Computed values

formula; system; theory; remark; desorption energy (E_des) of the etch product [eV]
fluorinated monoclinic HfO2(-111), with 18.3 F per nm²; "reaction Hf(CH3CN)* + 4 F* → Hf vacancy + HfF4(CH3CN)(g) at a top Hf atom (originally bonded to 6 F; already out on the surface, 6.3 Å from its lattice site), in a rebuilt form of the surface, 1.31 nm² cell"; RPBE//r²SCAN+rVV10; "not checked against measurements; the surface has many rebuilt forms, and lower ones may exist; the surface is metastable, as it has a lower form"; 0.09
(100) ScF3 at the fivefold site; reaction Sc(CH3CN)* + 3 F* → Sc vacancy + ScF3(CH3CN)(g) at a top Sc atom (originally bonded to 5 F), cell area 1.62 nm²; r²SCAN+rVV10; "not checked against measurements; includes a rearrangement of the surface; the vacancy's form may be peculiar to r2SCAN+rVV10"; 5.66
(01-12) surface of α-AlF3 at its hexacoordinate site; reaction Al(hfac)3* → Al vacancy + Al(hfac)3(g) at a top Al atom (originally bonded to 6 F), cell area 1.92 nm²; RPBE//r²SCAN+rVV10; "not checked against measurements; a state may be metastable"; -1.29
GaF3(01-12) at its fivefold site; reaction Ga(acnac)2* + F* → Ga vacancy + GaF(acnac)2(g) (acnac = 4-iminopent-2-en-2-olate) at a top Ga atom (originally bonded to 5 F), 2.01 nm² cell; HSE06-D3(BJ)//r²SCAN+rVV10; "not checked against measurements; a state may be metastable"; 3.78
amorphous ZrF4; reaction Zr(acac)4* → Zr vacancy + Zr(acac)4(g) at a top Zr atom (originally bonded to 6 F), cell area 1.39 nm²; RPBE//r²SCAN+rVV10; "not checked against measurements; a state may be metastable; crowded by its periodic images; one site of one small amorphous model"; -1.56
(10-10) facet of LaCl3; reaction La(CH3COO)2* + Cl* → La vacancy + LaCl(CH3COO)2(g) at a top La atom (originally bonded to 8 Cl), cell area 1.96 nm²; ωB97M-V//r²SCAN+rVV10; not checked against measurements; 5.54